| formula | system | theory | remark | result |
|---|---|---|---|---|
| CO2 adsorbed on Ru/Si-terminated CsCl-type RuSi(110) | - | optB88-vdW//rev-vdW-DF2 | the same calculation in rev-vdW-DF2 missed its lab check | E<sub>ads</sub> (negative if bound) -0.21 eV; formation energy relative to H<sub>2</sub>O(g), CH<sub>4</sub>(g) and H<sub>2</sub>(g) 1.66 eV |
| hydroxylated HfO<sub>2</sub> (monoclinic) (-111), 2.3 terminal + 2.3 bridging OH/nm^2 | reaction (O)2Hf(NMe2)2* + H2O → (O)2Hf(NMe2)(OH)* + HNMe2 (co-reactant's ligand exchange; following O-H* + Hf(NMe2)4 → O-Hf(NMe2)3* + HNMe2 and then O-H* + O-Hf(NMe2)3* → (O)2Hf(NMe2)2* + HNMe2; the grafted Hf is bonded to four O of the surface), cell cross-section 1.31 nm² parallel to the surface | HSE06-D3(BJ)//r2SCAN+rVV10 | r2SCAN+rVV10 missed its lab check on barriers; the barrier may be largely the molecule's release from another site | E<sub>a</sub> (relative to the adsorbed state) 0.85 eV; apparent activation energy (TS relative to the separated reactants) -0.58 eV; backward barrier from the adsorbed products 1.02 eV; overall reaction barrier, maximum energy rise from any state to a subsequent state, including product desorption 1.22 eV |